With DFT-LDA, we obtain for GaAlS2Se (Cm) a calculated direct gap Eg,dir of 1.812 eV.
Calculations on Ca4OS3 (Pmn2_1) (under +3.6% shear between [100] and [010]) with DFT-LDA yield a calculated direct gap Eg,dir of 2.671 eV.
With DFT (r2SCAN), we obtain for Tl2PtBr4Cl2 (I4/mmm) a maximum zone-centre vibrational frequency of the computational cell of 323.6 cm^-1.
Calculations on CaZn4Si3 (P4/mmm) with r2SCAN+SOC yield a ΔEf of -0.2 eV atom⁻¹.